formula, symmetry, case, functional, result
PtTe, Cmcm, -, DFT (LDA), DOS within ~0.4 eV of EF 0.538 states/eV per atom
Hf₃BN₂, No. 71, -2.25% biaxial strain in the (001) plane, DFT-HSE06, calculated bandgap energy 0.00 eV
strontium calcium gold phosphide (SrCaAu₂P₂), No. 44, -, DFT (LDA), ΔEf -0.97 eV/atom
K₂Na₂MgZn₃P₄, No. 42, +3% uniaxial strain along [100], GAM, lowest zone-centre optic mode frequency (negative when imaginary) 31.28 cm⁻¹